We ran r2SCAN on HSE06 geometries on C(O)–Nb(Hf) in m-hafnium dioxide (charge -2, spin 1/2, on the O site with 4 Hf at a mean 2.20 Å, about C1 symmetry, nucleus: O with 2 Hf at 2.03 to 2.09 Å and 1 Nb at 2.10 Å, 2.1 Å from the atom with the most spin) (remark: the sign means little, as η is near 1) and found that its ¹⁷O CQ is -1.37 MHz. We ran r2SCAN+rVV10 on the band of the rock of CH3 bonded to O (6 modes per cell) at the reacting site before the step O-Hf(OMe)3* + H2S → O-Hf(OMe)2(SH)* + MeOH (earlier: Hf(OMe)4 monomer binds at O-H and loses OMe as MeOH) on Q³ α-cristobalite SiO2(101) surface (4.9 SiOH nm⁻²) (slab model with a cell area of 1.6 nm²) (remark: such values missed their lab check in r2SCAN+rVV10) and found that its intensity-weighted average harmonic wavenumber is 1180 1/cm and its ν̃_harm with H replaced by ²H is 913 1/cm.